1. clean Ru(0001) surface, reaction [C4H11O3P]* + Ru(tmm)(CO)3 → [C4H11O3P]Ru(tmm)(CO)2* + CO (Ru(tmm)(CO)3 = tricarbonyl(trimethylenemethane)ruthenium) at a full inhibitor layer of butylphosphonic acid (bound by BuPO3H2 → PC4H10O3* + ½ H2; 5.7 per nm²), less one molecule per cell,, 1.57 nm² slab cell, gas phase at 10 Pa: transition-state theory on optB88-vdW//r2SCAN+rVV10 (remark: not checked against measurements; from a constrained structure, not a true saddle; the reference layer relaxed to a lower form; with estimated vibrations) log10(k/s⁻¹) from the adsorbed state at 250 °C -25.7
2. low-density a-InGaZnO4 model with ρ = 4.75 g·cm⁻³, O atom (bonded to 2 Ga and 1 Zn; 2.78 Å from the defect) at interstitial H (charge +1; as a hydroxyl; nearest metals Zn at 2.4 Å, Ga at 2.5 Å, Ga at 2.6 Å, In at 2.8 Å and In at 3.0 Å): r2SCAN (remark: not checked against measurements; a learned potential made the glass; includes a lasting rearrangement of the glass; without the cell's charged background, about 0.2 eV higher per unit of positive charge; with the core hole its sign may differ) initial-state oxygen 1s core-electron binding energy minus its mean value in the film without defects 0.75 eV, initial-state O 1s core-level shift (CLS) from the same atom's binding energy in the pristine structure 0.19 eV
3. mixed-dimer (2×4) reconstruction of otherwise bare InP(001), reaction C2H5* + H* → C2H6(g) (recombinative desorption) at the two atoms of one dimer (In-C2H5 and P-H), surface supercell of 2.77 nm²: RPBE//r2SCAN+rVV10 (remark: r2SCAN+rVV10 missed its lab check on barriers; a higher saddle may lie on the way; the surface rearranged as it relaxed) ΔE‡ 1.55 eV, backward barrier from the adsorbed products 1.94 eV
4. SiClI adsorbed on Si-terminated tetragonal MoSi2(112): optB88-vdW//rev-vdW-DF2 (remark: the same calculation in rev-vdW-DF2 missed its lab check) formation energy relative to HCl(g), SiH4(g), HI(g) and H2(g) -2.43 eV
5. gaseous PtO(OH)⁺, cation of: hydroxooxoplatinum: ωB97M-V//ωB97X-D3(BJ) ground-state spin multiplicity (2S + 1) 1
6. Tl-substituted SiGe (F-43m, Si-site dopant fraction 6.25%, dopant concentration 1.5×10²¹ cm⁻³), neutral dopants arranged periodically in an ordered alloy, fixed undoped r2SCAN cell, without spin-orbit interaction: TASK on r2SCAN geometries (remark: not checked against measurements) ΔEV on doping (host-core aligned) 0.350 eV, spectral weight PKm(k) of the valence band edge state 82 %, Tl character of the VBM 8.6 %, conduction-band shift ΔEc relative to the undoped crystal, aligned at the host cores 0.107 eV, CBM spectral weight 95 %, thallium character of the conduction band edge 2.8 %
7. amorphous indium zinc oxide (5:1 In:Zn) with one O replaced by F: HISS (remark: a learned potential made the glass; not checked against measurements; the sites that gave a value needn't be typical) width (standard deviation) of the distribution over sites of V_O filling energies (from half a molecule of F2, charge going from +2 to +1, EF = E_CBM) 0.49 eV, width (standard deviation) of the distribution over sites of V_O filling energies (from half a molecule of F2, charge going from 0 to +1, EF = E_CBM) 0.82 eV
8. tantalum (space group Im-3m), substitutional boron: PBEsol + defect scattering theory specific residual resistivity (dilute limit) 5.64 μΩ cm per at.%